crystal, symmetry, experiment, functional, remark, ΔEf [eV per atom]
GaAl2As2Bi, P3m1, -, PET-OMAD-S (machine-learned potential), -, -0.15
hexagonal K3Bi, #194, formation enthalpy = -226.4 kJ/mol, PET-MAD-S 1.6 (machine-learned potential), -, -0.44
orthorhombic ordered ZnS0.6Se0.4, #44, -, MACE-MPA-0 (machine-learned potential), -, -0.53
orthorhombic HfV2GeSi, #57, -, GGA-PBE, -, -0.47
Cs2LiPb3I9, P-3m1, -, PET-OMAD-S (machine-learned potential), -, -0.98
trigonal Pb2SnSeTe2, #164, -, GGA-PBEsol, doubtful: it includes the strain energy of another functional's geometry, -0.37
cubic FeS, #216, "FeS (Fe-rich pyrrhotite): formation enthalpy = -23.9 kcal/mol, or -0.518 eV/atom", r²SCAN, doubtful: it includes the strain energy of another functional's geometry, -0.20
rhombohedral ordered InGa0.5Al0.5O3, #146, -, PBEsol+D3(BJ), doubtful: it includes the strain energy of another functional's geometry, -2.09
orthorhombic Y2In3N5, #71, -, GGA-PBEsol, -, -0.66
monoclinic ZrPtPd2Ge2, #10, -, r²SCAN, doubtful: it includes the strain energy of another functional's geometry, -0.50
Ni2OTe, P21/m, -, GGA-PBE, -, -0.22
RbNaBeF4, P63, -, MS2, doubtful: it includes the strain energy of another functional's geometry, -3.02
Hf4Ni7Ge6, Im-3m, -, LDA, doubtful: it includes the strain energy of another functional's geometry, -0.66
orthorhombic ordered Hf0.5Zr0.5O2, #47, -, LDA, doubtful: it includes the strain energy of another functional's geometry, -3.90
orthorhombic EuLa3Rh2Al14, #44, -, PBE+U, -, -0.53
orthorhombic IrCu5Al6, #47, -, MACE-MPA-0 (machine-learned potential), -, -0.31
trigonal ordered In0.5Ga0.5S0.25Se0.75, #156, -, LDA, doubtful: it includes the strain energy of another functional's geometry, -0.52
hexagonal Ti4CrN3, #194, -, PET-OMat-S (machine-learned potential), -, -1.29
Ga2Al3As4Sb, R3m, -, GGA-PBE, -, -0.34
monoclinic ordered Ga2Se1.5Te1.5, #6, -, r²SCAN, doubtful: it includes the strain energy of another functional's geometry, -0.44
Na2GaAlO4, C2/m, -, rSCAN, -, -2.47
cubic Li3VS4, #215, -, LDA, -, -1.15
trigonal InGa3N3As, #156, -, PET-MAD-S 1.6 (machine-learned potential), -, -0.24
LiGaS2, Pna21, -, GGA-PBE, doubtful: it includes the strain energy of another functional's geometry, -1.03
GaSb, -, formation enthalpy = -41.8 kJ/mol (298 K), GGA-PBE, -, -0.17
trigonal RhRu2Al3, #164, -, RPBE, -, -0.80
MgZn2S3, P3m1, -, MACE-MPA-0 (machine-learned potential), -, -1.01
ZnLaYO4, I4mm, -, LDA, doubtful: it includes the strain energy of another functional's geometry, -2.96
rhombohedral CuAlO2, #160, -, SevenNet-l3i5 (machine-learned potential), -, -1.62
rhombohedral ordered Ta0.2Nb0.8N, #166, -, GGA-PBE, doubtful: it includes the strain energy of another functional's geometry, -0.97
tetragonal CsGeI2Br, #123, -, r2SCAN+D3(BJ), -, -1.22
rhombohedral SnGe2Sb2S6, #160, -, MACE-MPA-0 (machine-learned potential), doubtful: it includes the strain energy of another functional's geometry, -0.20